Simulation summary

compound, case, theory, remark, result
initially bare (110) surface of rutile TiO2 after exchanging 3.5 oxygen atoms per square nanometer for 2 bromine atoms apiece, 1.15 nm² surface cell, r2SCAN+rVV10, from a provisional projection; sensitive to the slab's thickness, "initial mean ICOHP of intact Ti–O backbonds, surface Ti later bonded to 1 added Br -4.24 eV; mean ICOHP of remaining titanium–oxygen back bonds after the modification at surface Ti attached to 1 added Br -4.06 eV"
"initially bare amorphous InGaZnO4, after replacing 3.4 O per nm² by S", 1.16 nm² cell, r2SCAN+rVV10, from a provisional projection; one patch of a glass that a learned potential made, "initial mean ICOHP of intact Zn–O backbonds, surface Zn later bonded to 1 added S -1.80 eV; mean ICOHP of remaining zinc–oxygen back bonds after the modification at surface Zn attached to 1 added S -1.78 eV"